Calculated properties

At the HSE06 level, Cs2As3 in Fmmm shows a calculated band gap of 0.9 eV.